Simulation summary

[HSE06 hybrid DFT] alpha-GeTe (R3m), interstitial Cu: distance from the Cu atom to its nearest neighbour, Ge (charge +1) = 2.40 Å